First-principles data

| compound | symmetry | theory | atomic volume [Å^3/atom] |
|---|---|---|---|
| trigonal BaYCu2Sn2 | P-3m1 | vdW-DF-cx | 24.8 |